First-principles data

[RPBE] W monomer on a monolayer of Ru strained pseudomorphically to Cu(111) (remark: the same calculation in r2SCAN+rVV10 missed its lab check on metal adatoms; the adatom is metastable, as it's lower once it enters or rearranges the surface; the adatom is partly embedded, or the surface buckles under it; the added element's arrangement is assumed): adatom binding energy relative to the free atom (negative = bound) = -7.015 eV